r²SCAN with the gap of HSE06, with independent particles predicts that Nd2Cd6S9 [P-31m] has a 193 nm k value of the film of 1.26 and a film refractive index at 193 nm of 2.37.

r²SCAN, with independent particles predicts that LaRuB4 [Pbam, #55] has a 193 nm k value of the film of 1.82, a film refractive index at 193 nm of 2.01 and a thickness needed to block 193 nm light to OD 3 of 58 nm.

r²SCAN with the gap of HSE06, with independent particles gives ZnSn2Cl6 [C2/c, #15] a 193 nm k value of the film of 1.34 and a film refractive index at 193 nm of 1.88.

r²SCAN+U with the gap of HSE06, with independent particles predicts that inverse trirutile V2WO6 has a 193 nm k value of the film of 1.39 and a film refractive index at 193 nm of 2.12.

r²SCAN with the gap of HSE06, with independent particles gives Sr2La3Nb3O14 [P2_1, #4] a 193 nm k value of the film of 1.14 and a film refractive index at 193 nm of 2.19.

r²SCAN, with independent particles gives NiSc5N4 [P63/mmc] a 193 nm k value of the film of 1.49 and a film refractive index at 193 nm of 2.05.

r²SCAN with the gap of HSE06, with independent particles gives AuO [Pbcn, #60] a 193 nm k value of the film of 1.37 and a film refractive index at 193 nm of 1.96.

r²SCAN+rVV10 with the gap of HSE06, with independent particles predicts that Zn2TiSnN4 [Pmn2_1, #31] has a 193 nm k value of the film of 2.00 and a film refractive index at 193 nm of 2.66.

r²SCAN, with independent particles predicts that TiTaB2 [P2_1/m, #11] has a 193 nm k value of the film of 2.10, a film refractive index at 193 nm of 2.20 and a thickness needed to block 193 nm light to OD 3 of 50 nm.

r²SCAN+rVV10 with the gap of HSE06, with independent particles predicts that In7AlSb8 [F-43m, #216] has a 193 nm k value of the film of 2.26 and a film refractive index at 193 nm of 0.83.

r²SCAN+rVV10, with independent particles gives HgIn4S6 [C2/m] a 193 nm k value of the film of 1.88, a film refractive index at 193 nm of 1.57 and a thickness needed to block 193 nm light to OD 3 of 58 nm.

r²SCAN+U with the gap of HSE06, with independent particles gives TiTaVO6 [P42nm] a 193 nm k value of the film of 1.09 and a film refractive index at 193 nm of 2.37.

r²SCAN+rVV10, with independent particles gives BiInO2 [R-3m] a 193 nm k value of the film of 1.14 and a film refractive index at 193 nm of 1.41.

r²SCAN, with independent particles gives BaIr2B2 [I4/mmm, #139] a 193 nm k value of the film of 1.63, a film refractive index at 193 nm of 2.06 and a thickness needed to block 193 nm light to OD 3 of 65 nm.

r²SCAN+rVV10, with independent particles gives Ru4GaGe3 [Im-3m] a 193 nm k value of the film of 1.85, a film refractive index at 193 nm of 2.72 and a thickness needed to block 193 nm light to OD 3 of 55 nm.

r²SCAN with the gap of HSE06, with independent particles gives Ga2Al4S9 [Cmc2_1, #36] a 193 nm k value of the film of 1.41 and a film refractive index at 193 nm of 3.19.

r²SCAN, with independent particles gives ReRu2Al3Ge2 [P4mm] a 193 nm k value of the film of 2.66, a film refractive index at 193 nm of 2.70 and a thickness needed to block 193 nm light to OD 3 of 38 nm.

r²SCAN, with independent particles gives Pt4AgIn5 [P3m1] a 193 nm k value of the film of 1.73, a film refractive index at 193 nm of 1.57 and a thickness needed to block 193 nm light to OD 3 of 63 nm.

r²SCAN with the gap of HSE06, with independent particles predicts that GaNbO4 [I41md] has a 193 nm k value of the film of 1.56 and a film refractive index at 193 nm of 2.32.

r²SCAN+D4 with the gap of HSE06, with independent particles gives Y2HPO2 [Cmcm, #63] a 193 nm k value of the film of 1.08 and a film refractive index at 193 nm of 2.35.

r²SCAN, with independent particles predicts that Mn2Ni8Ga3Al2Si [R3m, #160] has a 193 nm k value of the film of 2.13, a film refractive index at 193 nm of 2.05 and a thickness needed to block 193 nm light to OD 3 of 49 nm.

r²SCAN+rVV10 with the gap of HSE06, with independent particles gives HgIn2S4 (mercury indium sulfide) [I-4, #82] a 193 nm k value of the film of 1.51 and a film refractive index at 193 nm of 2.66.

r²SCAN with the gap of HSE06, with independent particles predicts that wurtzite indium nitride has a 193 nm k value of the film of 1.23 and a film refractive index at 193 nm of 2.05.

r²SCAN, with independent particles predicts that Hf2OsRh [Fm-3m, #225] has a 193 nm k value of the film of 2.38, a film refractive index at 193 nm of 2.06 and a thickness needed to block 193 nm light to OD 3 of 44 nm.